HgBeZr (No. 63)
functional: DFT (r2SCAN)
resistivity times mean free path along worst axis: 50.1 ×10⁻¹⁶ Ω m²

AgInBr4 (P-42c)
functional: r2SCAN+rVV10
hole mass (in the ab plane): 2.4 m_e
hole mass (along c): 2.9 m_e

BaTa2V2O11 (R-3m)
functional: DFT (r2SCAN)
bulk modulus: 95 GPa

AgCuSc4 (No. 216)
functional: DFT (r2SCAN)
electrons per atom (filled shells, Sc 3d): 1.9
band centre from the Fermi level (filled shells, Sc 3d): -1.18 eV
electrons per atom (filled shells, Cu 3d): 9.6
band centre from the Fermi level (filled shells, Cu 3d): -3.58 eV
electrons per atom (filled shells, Ag 4d): 9.7
band centre from the Fermi level (filled shells, Ag 4d): -5.36 eV

CrMnKCl5 (No. 15)
functional: hybrid DFT (HSE06)
sizes of the largest moments within atomic spheres (Mn): 4.33 μB
sizes of the largest moments within atomic spheres (Cr): 3.44 μB

Ba5V2O4S8 (Cmce)
functional: DFT (r2SCAN)
mean Bader basin volume (Ba): 26.3 Å³
mean Bader basin volume (V): 8.4 Å³
mean Bader basin volume (O): 15.0 Å³
mean Bader basin volume (S): 31.4 Å³

GaMg4Sr (No. 63)
functional: DFT (r2SCAN)
states at the Fermi level: 0.50 per eV per atom

LiGdHgPb (F-43m)
functional: DFT (r2SCAN)
nearest neighbours (Gd–Hg): 3.17 Å
nearest neighbours (Li–Hg): 3.17 Å
nearest neighbours (Li–Pb): 3.17 Å

ZnP (No. 2)
functional: DFT (r2SCAN)
field gradient Vzz (Zn): 11.2 ×10²¹ V/m²
field gradient's asymmetry (Zn): 0.26
quadrupole coupling size (Zn): 33.0 MHz
highest NQR line (Zn): 9.77 MHz
field gradient Vzz (P): 9.02 ×10²¹ V/m²
field gradient's asymmetry (P): 0.24

YMg4Ni2 (P42/mnm)
functional: DFT (r2SCAN)
interband ε2 (0.5 eV): 107
interband ε2 (0.75 eV): 51
interband ε2 (1 eV): 33
interband ε2 (1.25 eV): 25
interband ε2 (1.5 eV): 25
interband ε2 (2 eV): 19

inverse perovskite SnSr3O
functional: hybrid DFT (HSE06)
calculated least direct gap: 0.16 eV
calculated band gap with spin-orbit coupling: 0.00 eV

Fe6MgGe6 (No. 71)
functional: DFT (r2SCAN)
formation energy: -0.06 eV per atom